First-principles data

We ran PET-OMAD-S (machine-learned potential) on AlGaIn3Sb5 (R3m) (+4.5% shear, axes [0001] and [1-100]) and found that its strain-induced change in total energy is 3.827 meV/atom and its tangential stress is 0.821 GPa.
We ran DFT-PBEsol on InGaO3 (R3c) (-0.75% biaxial strain in the (0001) plane) and found that its strain-induced change in total energy is 1.540 meV/atom and its ⟨σ∥⟩ (tension positive) is -3.000 GPa.